Sc$_8$C$_3$N (#166) was studied in r2SCAN, where its Re(ε) at 633 nm equals 1.8 and its ε$_2$ at 633 nm equals 9.8.
Within r2SCAN, YNi3Be2 (P6/mmm) is found to have a plasma frequency ω$_p$ of 4.88 eV, a v$_F$,rms of 5.14 ×10⁵ m/s, a ρ·λ of 11.4 ×10⁻¹⁶ Ω m², an ω$_p$,min of 3.63 eV, a max. plasma freq. of 6.72 eV and a resistivity scaling figure of merit ρλ for the best axis of 6.99 ×10⁻¹⁶ Ω m².
Sc2Pd2BiSb (Pm) was studied in r2SCAN shifted to the HSE06 gap+SOC, where its refractive index in the long-wavelength limit equals 4.25, its high-frequency dielectric constant equals 18.1, its index of refraction at 589 nm equals 4.43, its long-wavelength birefringence equals 0.007, its Δn at 589 nm equals 0.062 and its direct optical absorption onset E$_{onset}$ at 1 μm⁻¹ equals 0.95 eV.
BaGa2Ge2O8 (P21/c) was studied in r2SCAN, where its B/G equals 2.43, its longitudinal wave speed c$_L$ equals 4.75 km s⁻¹, its transverse sound velocity equals 2.45 km s⁻¹, its v$_m$ equals 2.74 km s⁻¹, its Debye temperature (Θ$_D$) equals 325 K and its κ$_L$,min equals 0.85 W/m·K.